Calculated properties

Zn5SSe2Te2 (010) (space group Cm), 4.1 Å thick by DFT (r2SCAN) -> surface energy γ 0.3 J m⁻²
wulfenite (PbMoO4) by hybrid DFT (HSE06) -> formation energy per atom -1.8 eV/atom [measured: formation enthalpy = -1051.9 kJ/mol, or -1.817 eV/atom (wulfenite, 298.15 K)]